## amorphous SiO₂ surface bearing 4.1 OH groups per nm², HfI4 adsorbed on a full inhibitor layer of (dimethylamino)trimethylsilane (bound by SiMe3(NMe2) + H* → SiC3H9* + C2H7N; 2.8 per nm²), A = 1.45 nm² per cell
transition-state theory on ωB97M-V//r2SCAN+rVV10 results
remark: not checked against measurements; one patch of a glass that a learned potential made; the slab has a lower form; with estimated vibrations
base-10 logarithm of the rate constant for desorption of the intact molecule in s⁻¹ at 150 °C: 12.5